Within r²SCAN, an O atom (bonded to 1 In and 2 Ga; 3.97 Å from the defect) at an O vacancy (charge +2; the missing O was bonded to 2 In, 1 Ga and 1 Zn; nearest metals In at 2.1 Å, Ga at 2.2 Å, Zn at 2.5 Å, Zn at 3.6 Å and In at 3.6 Å) in amorphous In-Ga-Zn oxide (In:Ga:Zn = 1:3:2) (remark: not checked against measurements; a learned potential made the glass; without the cell's charged background, about 0.2 eV higher per unit of positive charge; with the core hole its sign may differ) is found to have an O 1s binding energy shift in the initial-state approximation, relative to the O mean in the pristine film of 0.41 eV and an initial-state chemical shift of the O 1s XPS binding energy from the same atom's defect-free value of -0.20 eV. Within r²SCAN, an O atom (bonded to 1 In, 1 Ga and 2 Zn; 2.55 Å from the defect) at interstitial H (charge -1; as H on metal; nearest metals Zn at 1.7 Å, Ga at 1.9 Å, Ga at 2.5 Å, Ga at 2.8 Å and Zn at 3.1 Å) in amorphous In-Ga-Zn oxide (In:Ga:Zn = 1:2:1) (remark: not checked against measurements; a learned potential made the glass; usually not the lowest form at this charge; includes a lasting rearrangement of the glass; without the cell's charged background, about 0.2 eV higher per unit of positive charge; with the core hole its sign may differ) is found to have an O 1s binding energy shift in the initial-state approximation, relative to the O mean in the pristine film of 0.07 eV and an initial-state chemical shift of the O 1s XPS binding energy from the same atom's defect-free value of -0.14 eV. Within r²SCAN, an O atom (of a hydroxyl; neighbours Zn at 2.07 Å (which has 5 O), Zn at 2.24 Å (4 O), In at 2.27 Å (6 O); H at 0.982 Å; 0.98 Å from the defect) at interstitial H (charge -1; as a hydroxyl; nearest metals Zn at 2.3 Å, Zn at 2.4 Å, Ga at 2.5 Å, Ga at 2.6 Å and In at 2.6 Å) in amorphous In-Ga-Zn oxide (In:Ga:Zn = 3:1:1) (remark: not checked against measurements; a learned potential made the glass; it may ionize in a larger cell; metals trap two of the electrons, and in HSE06 such forms are almost never as stable as charge +1; without the cell's charged background, about 0.2 eV higher per unit of positive charge; with the core hole its sign may differ) is found to have an O 1s binding energy shift in the initial-state approximation, relative to the O mean in the pristine film of 0.82 eV and an initial-state chemical shift of the O 1s XPS binding energy from the same atom's defect-free value of 1.11 eV. Within r²SCAN, an O atom (bonded to 1 In, 1 Ga and 2 Zn; 3.17 Å from the defect) at interstitial H (charge -1; as a hydroxyl; nearest metals Ga at 2.4 Å, Zn at 2.5 Å, Ga at 2.5 Å, Zn at 2.7 Å and Zn at 2.8 Å) in a-InGaZnO4 model prepared by cooling at 3 K/ps (remark: not checked against measurements; a learned potential made the glass; it may ionize in a larger cell; metals trap two of the electrons, and in HSE06 such forms are almost never as stable as charge +1; includes a lasting rearrangement of the glass; without the cell's charged background, about 0.2 eV higher per unit of positive charge; with the core hole its sign may differ) is found to have an O 1s binding energy shift in the initial-state approximation, relative to the O mean in the pristine film of 0.22 eV and an initial-state chemical shift of the O 1s XPS binding energy from the same atom's defect-free value of -0.29 eV. An O atom (bonded to 4 Zn; 3.54 Å from the defect) at interstitial H (charge -1; as H on metal; nearest metals Zn at 1.6 Å, Zn at 1.7 Å, Zn at 3.2 Å, Zn at 3.2 Å and Zn at 3.2 Å) in amorphous Ga-Zn mixed oxide with a molar Ga-to-Zn ratio of 1:5 was studied in r²SCAN (remark: not checked against measurements; a learned potential made the glass; usually not the lowest form at this charge; without the cell's charged background, about 0.2 eV higher per unit of positive charge; with the core hole its sign may differ), where its O 1s binding energy shift in the initial-state approximation, relative to the O mean in the pristine film equals -0.19 eV and its initial-state chemical shift of the O 1s XPS binding energy from the same atom's defect-free value equals 0.01 eV. An O atom (neighbours Zn at 2.08 Å (which has 4 O), Zn at 2.14 Å (4 O), In at 2.14 Å (5 O), Zn at 2.18 Å (5 O), In at 2.21 Å (4 O); 2.56 Å from the defect) at an O vacancy holding one H (charge +1; as H on metal; the missing O was bonded to 2 In and 2 Zn; nearest metals Zn at 1.8 Å, In at 2.2 Å, In at 2.4 Å, Zn at 2.6 Å and Zn at 3.0 Å) in amorphous In-Zn mixed oxide with a molar In-to-Zn ratio of 1:3 was studied in r²SCAN (remark: not checked against measurements; a learned potential made the glass; without the cell's charged background, about 0.2 eV higher per unit of positive charge; with the core hole its sign may differ), where its O 1s binding energy shift in the initial-state approximation, relative to the O mean in the pristine film equals 0.65 eV and its initial-state chemical shift of the O 1s XPS binding energy from the same atom's defect-free value equals 0.36 eV. An O atom (bonded to 1 Ga and 2 Zn; to 1 In, 1 Ga and 2 Zn without the defect; 1.51 Å from the defect) at interstitial H (charge -1; as a hydroxyl; nearest metals Zn at 2.5 Å, Ga at 2.6 Å, Zn at 2.6 Å, Zn at 2.6 Å and In at 2.7 Å) in a-In–Ga–Zn–O with cation ratio In:Ga:Zn = 3:1:2 was studied in r²SCAN (remark: not checked against measurements; a learned potential made the glass; it may ionize in a larger cell; metals trap two of the electrons, and in HSE06 such forms are almost never as stable as charge +1; includes a lasting rearrangement of the glass; without the cell's charged background, about 0.2 eV higher per unit of positive charge; with the core hole its sign may differ), where its O 1s binding energy shift in the initial-state approximation, relative to the O mean in the pristine film equals -0.37 eV and its initial-state chemical shift of the O 1s XPS binding energy from the same atom's defect-free value equals -0.74 eV. Within r²SCAN, an O atom (bonded to 4 Zn; 2.90 Å from the defect) at interstitial H (charge +1; as a hydroxyl; nearest metals Zn at 2.3 Å, Zn at 2.4 Å, Zn at 2.5 Å, Zn at 2.6 Å and In at 2.7 Å) in a-In–Ga–Zn–O with cation ratio In:Ga:Zn = 1:1:4 (remark: not checked against measurements; a learned potential made the glass; without the cell's charged background, about 0.2 eV higher per unit of positive charge; with the core hole its sign may differ) is found to have an O 1s binding energy shift in the initial-state approximation, relative to the O mean in the pristine film of 0.04 eV and an initial-state chemical shift of the O 1s XPS binding energy from the same atom's defect-free value of 0.04 eV. An O atom (bonded to 2 In and 2 Zn; 3.11 Å from the defect) at interstitial H (charge -1; as H on metal; nearest metals Ga at 1.6 Å, Zn at 2.4 Å, In at 2.7 Å, In at 3.3 Å and In at 3.3 Å) in a-In–Ga–Zn–O with cation ratio In:Ga:Zn = 2:1:1 was studied in r²SCAN (remark: not checked against measurements; a learned potential made the glass; usually not the lowest form at this charge; without the cell's charged background, about 0.2 eV higher per unit of positive charge; with the core hole its sign may differ), where its O 1s binding energy shift in the initial-state approximation, relative to the O mean in the pristine film equals -0.10 eV and its initial-state chemical shift of the O 1s XPS binding energy from the same atom's defect-free value equals 0.03 eV. Within r²SCAN, an O atom (bonded to 4 Zn; 3.19 Å from the defect) at an O vacancy (charge +2; the missing O was bonded to 4 Zn; nearest metals Zn at 1.9 Å, Zn at 2.0 Å, Zn at 2.1 Å, Zn at 2.5 Å and Zn at 2.9 Å) in amorphous In-Zn mixed oxide with a molar In-to-Zn ratio of 1:5 (remark: not checked against measurements; a learned potential made the glass; without the cell's charged background, about 0.2 eV higher per unit of positive charge; with the core hole its sign may differ) is found to have an O 1s binding energy shift in the initial-state approximation, relative to the O mean in the pristine film of -0.02 eV and an initial-state chemical shift of the O 1s XPS binding energy from the same atom's defect-free value of -0.03 eV. Within r²SCAN, an O atom (bonded to 1 In and 2 Ga; 3.06 Å from the defect) at an O vacancy holding one H (charge +1; as H on metal; the missing O was bonded to 3 Ga; nearest metals Ga at 1.8 Å, Ga at 2.0 Å, Ga at 2.2 Å, Ga at 3.1 Å and Zn at 3.1 Å) in amorphous In-Ga-Zn oxide (In:Ga:Zn = 1:4:1) (remark: not checked against measurements; a learned potential made the glass; without the cell's charged background, about 0.2 eV higher per unit of positive charge; with the core hole its sign may differ) is found to have an O 1s binding energy shift in the initial-state approximation, relative to the O mean in the pristine film of 0.16 eV and an initial-state chemical shift of the O 1s XPS binding energy from the same atom's defect-free value of 0.18 eV. An O atom (bonded to 3 In and 1 Ga; to 2 In and 1 Ga without the defect; 2.85 Å from the defect) at an O vacancy (charge 0; the missing O was bonded to 1 In and 2 Ga; nearest metals In at 1.4 Å, Ga at 2.0 Å, Ga at 2.5 Å, Zn at 3.5 Å and Ga at 3.5 Å) in amorphous In-Ga-Zn oxide (In:Ga:Zn = 2:3:1) was studied in r²SCAN (remark: not checked against measurements; a learned potential made the glass; with the core hole its sign may differ), where its O 1s binding energy shift in the initial-state approximation, relative to the O mean in the pristine film equals -0.47 eV and its initial-state chemical shift of the O 1s XPS binding energy from the same atom's defect-free value equals 0.20 eV. An O atom (bonded to 4 In; 3.18 Å from the defect) at an O vacancy holding two H (charge +2; as one H on metal and a hydroxyl; the missing O was bonded to 4 In; nearest metals In at 2.1 Å, In at 2.2 Å, In at 2.3 Å, In at 2.7 Å and In at 3.6 Å) in a-In–Ga–Zn–O with cation ratio In:Ga:Zn = 4:1:1 was studied in r²SCAN (remark: not checked against measurements; a learned potential made the glass; includes a lasting rearrangement of the glass; without the cell's charged background, about 0.2 eV higher per unit of positive charge; with the core hole its sign may differ), where its O 1s binding energy shift in the initial-state approximation, relative to the O mean in the pristine film equals -0.21 eV and its initial-state chemical shift of the O 1s XPS binding energy from the same atom's defect-free value equals 0.00 eV. An O atom (bonded to 2 In, 1 Ga and 1 Zn; to 2 In and 1 Zn without the defect; 2.94 Å from the defect) at an O vacancy holding one H (charge -1; as H on metal; the missing O was bonded to 3 In; nearest metals In at 2.1 Å, In at 2.1 Å, In at 2.2 Å, Ga at 3.3 Å and In at 3.3 Å) in a-In–Ga–Zn–O with cation ratio In:Ga:Zn = 2:1:2 was studied in r²SCAN (remark: not checked against measurements; a learned potential made the glass; metals trap two of the electrons, and in HSE06 such forms are almost never as stable as charge +1; without the cell's charged background, about 0.2 eV higher per unit of positive charge; with the core hole its sign may differ), where its O 1s binding energy shift in the initial-state approximation, relative to the O mean in the pristine film equals -0.36 eV and its initial-state chemical shift of the O 1s XPS binding energy from the same atom's defect-free value equals 0.22 eV. Within r²SCAN, an O atom (bonded to 3 In and 1 Ga; 3.91 Å from the defect) at interstitial H (charge -1; as H on metal; nearest metals Zn at 1.7 Å, Zn at 1.8 Å, In at 2.4 Å, In at 3.2 Å and Ga at 3.2 Å) in a-In–Ga–Zn–O with cation ratio In:Ga:Zn = 4:2:3 (remark: not checked against measurements; a learned potential made the glass; usually not the lowest form at this charge; includes a lasting rearrangement of the glass; without the cell's charged background, about 0.2 eV higher per unit of positive charge; with the core hole its sign may differ) is found to have an O 1s binding energy shift in the initial-state approximation, relative to the O mean in the pristine film of 0.38 eV and an initial-state chemical shift of the O 1s XPS binding energy from the same atom's defect-free value of 0.07 eV. Within r²SCAN, an O atom (bonded to 3 Ga; 2.61 Å from the defect) at an O vacancy holding one H (charge -1; as H on metal; the missing O was bonded to 3 Ga; nearest metals Ga at 1.3 Å, Ga at 1.6 Å, Ga at 2.6 Å, Ga at 3.5 Å and Ga at 3.5 Å) in amorphous-phase Ga2O3 (remark: not checked against measurements; a learned potential made the glass; metals trap two of the electrons, and in HSE06 such forms are almost never as stable as charge +1; without the cell's charged background, about 0.2 eV higher per unit of positive charge; with the core hole its sign may differ) is found to have an O 1s binding energy shift in the initial-state approximation, relative to the O mean in the pristine film of -0.14 eV and an initial-state chemical shift of the O 1s XPS binding energy from the same atom's defect-free value of -0.16 eV.